With HSE06 ΔSCF on r²SCAN+rVV10 geometries, we obtain for an N atom (in C7H12NOZr; bonded to 2 C and Zr; accepting an H bond from O) of the adsorbed product of the step O-Zr(C5H5)(NMe2)2* + H2O → O-Zr(C5H5)(NMe2)(OH)* + HNMe2 (earlier: ZrCp(NMe2)3 binds at O-H and loses NMe2 as HNMe2) on hydroxylated h-La2O3(0001) with 10.0 OH nm⁻² (adsorbed at an areal density of 0.83/nm²) (remark: its lab check passed, but had no case like this; one of several forms of this termination; the surface is metastable, as it has a lower form; the product may have lower forms; a little less sure, as it converged slowly) a core-level N 1s binding energy (from the vacuum level of the adsorbate-free surface, calibrated to one measured line) of 400.93 eV. Calculations on a complex of a beryllium-for-boron substitution and a beryllium-for-boron substitution (Be_{B}–Be_{B}) in h-boron nitride (at the measured lattice, charge -1, spin 1/2, about C2 symmetry, nucleus: N with 3 B at 1.43 to 1.47 Å, 2.44 Å from the atom with the most spin, mean of 2 alike) with r²SCAN on HSE06 geometries yield a net spin on the atom (in its Voronoi cell) of 0.035 electrons. Calculations on adsorbed CH3CH2O on Me-amd-precovered (2.5 nm⁻²) Rh(111) (1.57 nm² cell, Me-amd: N,N'-dimethylacetamidinate) with r²SCAN+rVV10//rev-vdW-DF2 (remark: the same calculation in rev-vdW-DF2 missed its lab check on clean surfaces; the slab's lower magnetic state isn't used) yield a formation energy (against CH4(g), H2O(g) and H2(g)) of 1.22 eV. With r²SCAN+rVV10, we obtain for Re adatom on free-standing O-doped 1H-WSe2 monolayer (one upper-face Se replaced by O) (initial adsorption site, atom arriving from below) (remark: this method missed its lab check) a height above the sheet's mid-plane of -1.49 Å. Calculations on an F-containing O vacancy near the SiO2 interface with the 4H-SiC(11-20) face (in the amorphous SiO2, 0.6 Å away from interface 1) with HISS (remark: one site in one model; the same calculation in HSE06 missed its lab check) yield a transition level above valence band of 4H-SiC (+1/-1) of 2.77 eV. Calculations on a free-standing (010) slab, 0.64 nm thick, of orthorhombic Cu3Al (#59) (5 atomic planes, both surfaces terminated by mixed Al-Cu layers, setting with b longer than a) with DFT-r2SCAN (remark: not checked against measurements) yield an excess energy over the bulk crystal (0 K, surplus atoms referred to Al metal) of 0.356 eV/atom and an excess energy per nominal surface area (0 K, surplus atoms referred to Al metal) of 1.52 J/m². Calculations on an O interstitial near the Al2O3/GaN(0001) interface (2.2 Å into the GaN from interface 1, the Ga face, (0001), of GaN against Al2O3, bonded to 4 Ga at charge +2, bonded to 3 Ga at charge -2) with DFT-HSE06 (remark: one site in one model; a metastable level; not converged with the cell's size; this method missed its lab check; includes rebonding) yield a vertical level above valence band of GaN (charge -1 to -2) of 4.06 eV, a relaxation energy after the vertical transition (charge -1 to -2) of 2.14 eV, a vertical level above valence band of GaN (charge -2 to -1) of 0.72 eV, a relaxation energy after the vertical transition (charge -2 to -1) of 1.21 eV and a mass-weighted displacement ΔQ between the charge states (-1/-2) of 6.5 amu^½ Å. Calculations on Al(N(CH3)2)2Cp adsorbed on Al/Cu-terminated θ-CuAl2(101) with optB88-vdW//rev-vdW-DF2 (remark: the same calculation in rev-vdW-DF2 missed its lab check on binding energies; the surface itself rearranges) yield a harmonic free energy of adsorption at 10 Pa (200 °C) of -0.74 eV, a harmonic free energy of adsorption at 10 Pa (300 °C) of -0.40 eV and a harmonic free energy of adsorption at 10 Pa (400 °C) of -0.07 eV. With HSE06-D3(BJ)//r²SCAN+rVV10, we obtain for the reaction O-H* + O-Sn(tBu)(NMe2)2* → (O)2Sn(tBu)(NMe2)* + HNMe2 (later ligand exchange; following O-H* + Sn(tBu)(NMe2)3 → O-Sn(tBu)(NMe2)2* + HNMe2; the grafted Sn is bonded to one O of the surface) on rutile SnO2(110), hydroxylated with 4.7 terminal OH/nm² and 4.7 bridging OH/nm² (A = 1.29 nm² per surface cell) (remark: not checked against measurements; sensitive to the slab's thickness) a reaction energy (to the separated products) of 0.31 eV, a reaction energy (to the separated products, at the best site found) of 0.16 eV, a reaction energy (to the adsorbed products, before desorption) of -0.41 eV and a desorption energy of the gaseous product of 0.71 eV. Calculations on N on O's site next to S on O's site in wurtzite ZnO (P63mc) (charge -1, C1 symmetry, local vibrational mode: the 4th highest of 4, mostly of atoms other than the defect's N, in a phonon gap) with DFT-r2SCAN yield a share of the mode's kinetic energy (on a Zn 1.91 Å from the defect's N, the higher in share of 2 such) of 0.20, a share of the mode's kinetic energy (on a Zn 1.91 Å from the defect's N, the lower in share of 2 such) of 0.18, a share of the mode's kinetic energy (on a Zn 1.90 Å from the defect's N, the higher in share of 2 such) of 0.17 and a share of the mode's kinetic energy (on a Zn 1.90 Å from the defect's N, the lower in share of 2 such) of 0.14. With r²SCAN on HSE06 geometries, we obtain for a complex of a tantalum-for-zirconium substitution and a chlorine-for-oxygen substitution (Ta_{Zr}–Cl_{O}) in monoclinic zirconia (#14) (charge 0, spin 1, on the O site with 3 Zr at a mean 2.09 Å, about C1 symmetry, nucleus: Zr with 7 O at 2.05 to 2.28 Å, 3.19 Å from the atom with the most spin) (remark: not checked against measurements; the sign means little, as η is near 1) a quadrupole coupling eQVzz/h of ⁹¹Zr of -10.2 MHz. Calculations on a beryllium-for-silicon substitution (Be_{Si}) in 3C-silicon carbide (3C polytype, charge -1, spin 1/2, about C3v symmetry, nucleus: Si with 4 C at 1.88 to 1.89 Å, 4.64 Å from the atom with the most spin, mean of 3 alike) with DD-PBE0 on HSE06 geometries (remark: the isotropic part lacks core polarization) yield an isotropic ²⁹Si hyperfine coupling a of -1.99 MHz and an axial ²⁹Si hyperfine coupling b (A∥ = a + 2b) of -1.05 MHz. Calculations on the abstraction HfF4(g) + SiCl3(g) → HfF3(g) + SiCl3F(g) with transition-state theory with Eckart tunneling on PBE0-D3(BJ)//ωB97X-D3(BJ) (remark: not checked against measurements; part of the path wasn't followed, so the barrier may be higher; strong spin-orbit coupling is left out) yield a log10 of the rate constant in cm³ molecule⁻¹ s⁻¹ (100 °C, high-pressure limit) of -18.4, a log10 of the rate constant in cm³ molecule⁻¹ s⁻¹ (200 °C, high-pressure limit) of -17.6, a log10 of the rate constant in cm³ molecule⁻¹ s⁻¹ (300 °C, high-pressure limit) of -17.1 and a log10 of the rate constant in cm³ molecule⁻¹ s⁻¹ (400 °C, high-pressure limit) of -16.7. Calculations on a complex of a scandium-for-hafnium substitution and an indium-for-hafnium substitution (Sc_{Hf}–In_{Hf}) in monoclinic hafnium oxide (#14) (charge -1, spin 1/2, about C1 symmetry, nucleus: O with 2 Hf at 2.05 to 2.07 Å and 1 Sc at 2.15 Å, 2.4 Å from the atom with the most spin) with r²SCAN on HSE06 geometries (remark: a lower, rearranged state exists; in a test radical the isotropic part was over 25% off the all-electron value) yield an isotropic ¹⁷O hyperfine coupling a of -50.2 MHz and an axial ¹⁷O hyperfine coupling b (A∥ = a + 2b) of -38.1 MHz. With r²SCAN-D4//ωB97X-D3(BJ), we obtain for the gas-phase dissociative ionization e⁻ + CoCp(C4H6) → Co(C4H6) + Cp⁺ + 2 e⁻ (ligand: butadiene) (remark: not checked against measurements; the double hybrid and the other functionals disagree; a ground state's spin is unsure) a thermochemical threshold energy at 0 K of 12.42 eV. With DFT-r2SCAN, we obtain for chlorine trapped by the carbon vacancy in hexagonal Ti2AlC (#194) (Cl adjacent to 6 Ti, relative to the defect-free crystal and gas-phase Cl2, pure C as reservoir for the removed C) (remark: not checked against measurements) a solution energy (without zero-point energy) of 1.67 eV and a solution energy (with zero-point energy) of 1.72 eV. With r²SCAN+rVV10, we obtain for layered hexagonal (held flat) Al0.75Sc0.25N with O on 6.25% of the anion sites and compensating vacancies on 2.08% of the cation sites (clamped to the wurtzite phase's (0001) plane at -3% biaxial strain, one quasi-random Al35Sc12N45O3 cell) a mean Bader charge of Al of 2.52 e, a mean Bader charge of Sc of 1.85 e, a mean Bader charge of N of -2.35 e and a mean Bader charge of O of -1.59 e. Calculations on a complex of a nitrogen substitutional and a beryllium substitutional (N_{C}–Be_{C}) in cubic diamond (carbon) (charge state +1, S = 1, approximately C_3v symmetry) with DFT-HSE06 yield a net spin on all the Be atoms of 0.22 electrons, a net spin on all the C atoms of 1.77 electrons and a net spin on all the N atoms of 0.01 electrons. With ωB97M(2) with measured sublimation enthalpies, we obtain for the reaction 1/2 [Al(CH3)2Cl]2(g) + 1/4 [CuCl]4(g) → Cu(s) + Al(CH3)Cl2(g) + CH3(g) (remark: the same calculation in ωB97M-V missed its lab check) a reaction enthalpy at 298 K of 1.60 eV. Calculations on an O atom (bonded to 3 In; to 4 In without the defect; 3.12 Å from the defect) at interstitial H (charge +1; as a hydroxyl; nearest metals In at 2.6 Å, In at 2.8 Å, In at 2.9 Å, In at 2.9 Å and In at 3.1 Å) in a-InZnO (In:Zn = 5:1) with DFT-r2SCAN (remark: not checked against measurements; a learned potential made the glass; without the cell's charged background, about 0.2 eV higher per unit of positive charge; with the core hole its sign may differ) yield an initial-state O 1s binding-energy shift (relative to its element's mean in the defect-free film) of -0.25 eV and an initial-state O 1s binding-energy shift (relative to the same atom without the defect) of -0.41 eV. With PBEsol ΔSCF on r²SCAN+rVV10 geometries, we obtain for a Cl atom (in CH3ClSi; bonded to Si, and to Ru of the surface) of reacted SiMeCl3 (split into CH3ClSi (on O and Ru) and 2 × Cl (on Ru)) on O(2×2)/Ru(0001) surface with hcp-site O at 1/4 ML coverage (adsorbed at an areal density of 0.99/nm²) (remark: its lab check passed, but had no case like this; other products may be lower) a core-level Cl 2p3/2 binding energy (from the Fermi level, calibrated to one measured line) of 198.80 eV. Calculations on Pt on Zn's site in ZnTe (F-43m) with r²SCAN+rVV10 with HSE06 band edges yield a zero phonon line (electron capture at charge 0) of 1.27 eV, a relaxation energy (electron capture at charge 0) of 0.19 eV, a mean phonon energy (electron capture at charge 0) of 16 meV, a lower bound on the Huang Rhys factor (electron capture at charge 0) of 11.6, a classical barrier to nonradiative capture (electron capture at charge 0) of 1.55 eV and an emission width at 300 K (electron capture at charge 0) of 0.24 eV. Calculations on cubic ceria (CeO2) (#225) (CaF2 prototype, tensile axis ∥ [100], all other σ_ij = 0) with DFT-PBEsol yield a true tensile stress (at 1% tensile strain) of 3.03 GPa, a true tensile stress (at 2.5% tensile strain) of 7.44 GPa and a true tensile stress (at 5% tensile strain) of 14.6 GPa. Calculations on a C atom (in C4H13N2OTi; bonded to 3 H and N; C-N 1.44 Å; one of 2 alike) of the adsorbed product of the step O-Ti(NMe2)3* + H2O → O-Ti(NMe2)2(OH)* + HNMe2 (earlier: Ti(NMe2)4 binds at O-H and loses NMe2 as HNMe2) on amorphous Ta2O5 bearing 4.7 OH groups per square nanometer (adsorbed at an areal density of 0.79/nm²) with r²SCAN+rVV10 (remark: one small patch, and a learned potential made the glass; the surface is metastable, as it has a lower form; the product may have lower forms) yield a shortest bond length C-H of 1.09 Å, a longest bond length C-H of 1.10 Å and a height above the adsorbate-free surface's top heavy atom of 1.4 Å.